First-principles data

r2SCAN run on ZnTe, doped with 10^17.05 cm⁻³ P, grown at 900 °C with anion share 0.4 and 10^0 bar of hydrogen, annealed at 400 °C finished: log₁₀(p/cm⁻³) = 18.13, acceptor level above the valence band maximum = 0.0447 eV, supersaturation Δμ = -1.17 eV